DFT results

At the DFT-HSE06 level, LaScIn2N4 (Cmmm) shows a V/N of 13.6 Å³ per atom. According to DFT-r2SCAN, Nb4CSb2P (P-3m1) has an electronic density of states near the Fermi level (within about 0.2 eV) of 0.515 states/eV per atom.